| formula | space group | case | functional | remark | formation enthalpy [eV atom⁻¹] | experimental value |
|---|---|---|---|---|---|---|
| BiLaLiNaSe4 | Pm | 2/2 superlattice | HSE06 | - | -1.4 | - |
| HfZrTi2Ge2 | P21/m | 2 + 2 superlattice | rSCAN | doubtful: it includes the strain energy of another functional's geometry | -0.8 | - |
| GaAlCo2Sc | Cmmm | 1/1 superlattice | LDA | doubtful: it includes the strain energy of another functional's geometry | -0.3 | - |
| AlCu | Pm-3m | - | HSE06 | doubtful: it includes the strain energy of another functional's geometry | -0.1 | AlCu (C2/m): formation enthalpy -9.8 kcal/mol (298 K) |
| GeS2 | I-42d | - | WC | - | -0.3 | GeS2 (phase not stated): formation enthalpy -125.4 kJ/mol (298 K) |
| Co4Pt2Al3Ga3 | Pmmm | 2 + 2 superlattice | SevenNet-0 (machine-learned potential) | doubtful: it relaxed to a cell whose proportions differ from the given one's by over 8% | -0.6 | - |
| CoRhPtW | Pma2 | 2/2 superlattice | PBEsol | - | -0.2 | - |
| kotulskite (PdTe) | P63/mmc | - | rev-vdW-DF2 | doubtful: it includes the strain energy of another functional's geometry | -0.3 | formation enthalpy -9 kcal/mol (298 K) |
| Ni6PtPdCo4 | P3m1 | 1/1 superlattice | PET-OMat-S (machine-learned potential) | - | 0.1 | - |
| ZnHg5SeSTe4 | P3m1 | 2/2 superlattice | PBEsol | - | -0.2 | - |
| V2TaZrGe2 | P4mm | - | RPA@r2SCAN | - | -0.6 | - |
| PdAg2Sr | Cmcm | - | PET-OMAD-S (machine-learned potential) | - | -0.3 | - |
| AgPO2 | Pm | - | rev-vdW-DF2 | - | -1.2 | - |
| HgMg2As2 | P3m1 | - | r2SCAN | - | -0.4 | - |
| PdYAsP | P4/nmm | - | r2SCAN | - | -1.0 | - |
| Ba2CoGe | R3m | - | PBEsol | - | -0.2 | - |
| CuAsSe | Pnma | - | r2SCAN | - | -0.2 | - |
| Ga4Pd2La2SiGe | Pmn21 | 2/2 superlattice | PBEsol | - | -0.8 | - |
| Rh5Ru5Cr2 | Pmma | 2/2 superlattice | r2SCAN | - | 0.1 | - |
| CrB-type YGe | Cmcm | - | HSE06 | - | -1.0 | - |
| Cd2Zn2SSeTe2 | P-4 | 2/2 superlattice | r2SCAN | - | -0.7 | - |
| RuInSn | P4/nbm | 2 + 2 superlattice | PBEsol | - | -0.1 | - |
| Ag4InGa | C2/m | 2 + 2 superlattice | HSE06 | - | 0.0 | - |
| Cd2Pd3Ni3 | P-6m2 | 1/1 superlattice | HSE06 | - | -0.3 | - |
| Rh3PuB2 | P6/mmm | - | r2SCAN | doubtful: it includes the strain energy of another functional's geometry | -0.7 | - |
| FeMnMo2V4 | Pmm2 | - | SevenNet-0 (machine-learned potential) | - | -0.2 | - |
| Mo3W3Ge2 | R-3 | 2 + 2 superlattice | r2SCAN-L | doubtful: it includes the strain energy of another functional's geometry | 0.1 | - |
| RuNbO4 | Pmn21 | 2/2 superlattice | MACE-MPA-0 (machine-learned potential) | - | -1.9 | - |
| SnAuAg2 | P3m1 | - | LDA | - | 0.1 | - |
| BiAg2Sb | Pmma | 1/1 superlattice | BLYP | - | 0.2 | - |
| Ir2TiHf | P4/mmm | 1/1 superlattice | r2SCAN | - | -1.0 | - |
| Mo4C3 | R-3m | - | SOGGA | doubtful: it includes the strain energy of another functional's geometry | 0.0 | - |